First-principles data

Formula  Symmetry  Theory  Bulk modulus [GPa]
tetragonal TiV₂  I4/mmm  r2SCAN  114
orthorhombic YScAl  Cmcm  r2SCAN+rVV10  64
Mg4CdTe5  P3m1  r2SCAN+rVV10  39
tetragonal Rb₂UO₄  I4/mmm  r2SCAN  59
monoclinic CuSi₂P₃  Cc  r2SCAN+rVV10  108
MgNi7Al16O32  Cm  r2SCAN+U  207
monoclinic Hf₅NbC₅  C2/m  r2SCAN  227
tetragonal CuMg₂InS₄  I4̄2m  r2SCAN+rVV10  68
tetragonal SrGaAlSe₄  P4/nbm  r2SCAN  33
tetragonal Zr₂As₃Se  P4mm  r2SCAN+rVV10  120
orthorhombic Ni₂HfGe  Cmcm  r2SCAN  180
tetragonal TiGeO₄  P4̄2₁m  r2SCAN+rVV10  249
orthorhombic LaPd₂Ga  Pna2₁  r2SCAN  103
Ta4Ni9Cu3  Pmm2  PBEsol  233
Y3Te2  P-3m1  r2SCAN+rVV10  57
triclinic CoCu₃Si₈P₁₂  P1  r2SCAN  104